DFT (PBEsol) gives tetragonal Ca1 H1 N1 (space group #107) a static permittivity of 15.3.
rev-vdW-DF2 predicts that orthorhombic boron monoselenide (space group #42) has a volume of 16.5 Å³/atom.
hybrid DFT (HSE06) gives orthorhombic Os1 Ti3 (space group #71) a density of states within about 0.2 eV of the Fermi level of 0.759 states/eV per atom and a mean Fermi velocity of 3.116 10⁵ m/s.
EAM (force field) gives ruthenium (+1% uniaxial deformation along [1-100]) an energy relative to the unstrained cell of 1.924 meV/atom and a uniaxial stress, positive in tension of 4.283 GPa.
GW (G0W0 from HSE06) predicts that hexagonal Al1 C1 La1 O1 (space group #186) has a theoretical band gap of 2.25 eV.
DFT (LDA) gives monoclinic Mg5 S3 Se2 (space group #8) (biaxial ε∥ = +2.4%, (001) plane) an energy relative to the unstrained cell of 4.873 meV/atom and a mean in-plane stress, positive in tension of 1.390 GPa.
hybrid DFT (HSE06) gives monoclinic Ba3 Cl2 I1 P3 Sr3 (space group #8) (biaxial ε∥ = -1.2%, (001) plane) a lowest optical phonon at the zone centre (negative if imaginary) of 56.20 cm⁻¹.
vdW-DF3-opt1 gives tetragonal C4 Ca1 Hg1 N4 S4 (space group #82) a mean electron mass of 1.54 m_e.
PET-OMat-S (machine-learned potential) predicts that tetragonal Ca2 Cu1 Ge2 Ni1 (space group #115) has a lowest optical phonon at the zone centre (negative if imaginary) of 66.78 cm⁻¹.
TASK gives tetragonal C1 Si9 (space group #82) a hole mass (harmonic mean over directions) of 0.325 m_e.
PET-OMAD-S (machine-learned potential) gives orthorhombic N2 Sc1 Y1 (space group #65) an energy of formation of -1.92 eV/atom.
EV93 gives orthorhombic Cs3 O2 S2 V1 (space group #44) a mean electron mass of 2.11 m_e.
rVV10 predicts that tetragonal Cu1 O2 Zn1 (space group #123) has a theoretical band gap of 0.00 eV.
BEEF-vdW predicts that trigonal In4 N3 Sb1 (space group #156) has a volume of 21.0 Å³/atom.
DFT (LDA) gives Zr3Ru2NiGa3 (space group P-62m) (remark: doubtful: it includes the strain energy of another functional's geometry) an energy of formation of -0.64 eV/atom.
DFT (LDA) predicts that monoclinic Cl4 Cs2 In1 Tl1 (space group #10) has an energy of formation of -1.52 eV/atom.
SOGGA gives AlB2-type ZrB2 (space group P6/mmm) (+6.75% shear strain between [11-20] and [1-100]) a lowest optical phonon at the zone centre (negative if imaginary) of 439.5 cm⁻¹.
HISS predicts that Al7P3Bi2Sb2 (space group R3m) has a theoretical band gap of 0.70 eV.
PET-OMat-S (machine-learned potential) predicts that trigonal In4 N2 P1 Sb1 (space group #156) has a volume of 22.7 Å³/atom.
hybrid DFT (HSE06) gives tetragonal La2 Zn1 (space group #123) an energy of formation of -0.23 eV/atom.
DFT (PBEsol) predicts that tetragonal Be1 Li1 O4 V1 (space group #82) (remark: doubtful) has a hole mass (harmonic mean over directions) of 5.708 m_e.
AM05 predicts that monoclinic Cs2 I4 In1 Na1 (space group #10) has a theoretical smallest direct gap of 2.934 eV.
PBEsol+D3 predicts that tetragonal Li6 S2 Se1 (space group #139) has a theoretical smallest direct gap of 3.281 eV.
MACE-MPA-0 (machine-learned potential) gives BaSr2MgTe4 (space group P2/m) a lowest optical phonon at the zone centre (negative if imaginary) of 34.50 cm⁻¹.
hybrid DFT (HSE06) gives Ca3SrO4 (space group Cmmm) (remark: doubtful: two programs disagree under PBEsol) an energy of formation of -2.95 eV/atom.
DFT (PBEsol) gives In3ScO6 (space group R-3) (remark: without LO-TO splitting) a top optical phonon of 655 cm-1.
DFT (r2SCAN) predicts that rhombohedral Ba2 F1 N1 (space group #166) (biaxial ε∥ = +2.4%, (0001) plane) has a theoretical smallest direct gap of 1.163 eV.
hybrid DFT (HSE06) predicts that tetragonal Co1 Ga2 Se4 (space group #121) (biaxial ε∥ = +0.75%, (001) plane) has a theoretical band gap of 2.27 eV.
PBEsol on HSE06 bands + SOC gives YPdP (space group F-43m) an electron mobility at 300 K (mean over directions) of 76.50 cm²/(V s) and a hole mobility at 300 K (mean over directions) of 789.3 cm²/(V s).
DFT (r2SCAN) gives hexagonal Ag1 In2 (space group #194) a density of states within about 0.2 eV of the Fermi level of 0.336 states/eV per atom, a Drude plasma energy (mean over directions) of 7.168 eV, a Drude plasma energy (in the basal plane) of 7.644 eV, a Drude plasma energy (along c) of 6.107 eV, a resistivity times mean free path, ρλ (mean over directions) of 11.78 10⁻¹⁶ Ω m² and a resistivity times mean free path, ρλ (in the basal plane) of 10.75 10⁻¹⁶ Ω m².
DFT (PBEsol) predicts that hexagonal Ag1 Bi1 Sr1 (space group #186) (remark: without LO-TO splitting) has a top optical phonon of 141 cm-1.
DFT (LDA) gives Cu2Al3 (space group P-3m1) (+1.2% shear strain between [11-20] and [0001]) a density of states within about 0.2 eV of the Fermi level of 0.242 states/eV per atom, an energy relative to the unstrained cell of 0.386 meV/atom and a shear stress of 0.716 GPa.